Simulation summary

Formula & Case & Method & Remark & Stiffness matrix element C44 [GPa] & Stiffness matrix element C55 [GPa] & Stiffness matrix element C66 [GPa] \\
\hline
HfO2 (polar orthorhombic, No. 29) doped with Gd on 3.12% of cation sites and F on 1.56% of anion sites & stress-free, one Hf31GdO63F SQS, monodomain, 1 = long axis, 3 = polarization direction with fluorite as the nonpolar reference & GGA-PBEsol & not checked against measurements & 89 & 89 & 129 \\
polar orthorhombic ZrO2 (space group 29) with cation-site Zn at 3.12% and compensating O vacancies on 1.56% of the O sublattice & stress-free, one Zr31ZnO63 SQS, monodomain, 1 = long axis, 3 = polarization direction with fluorite as the nonpolar reference & r²SCAN & not checked against measurements & 78 & 74 & 109 \\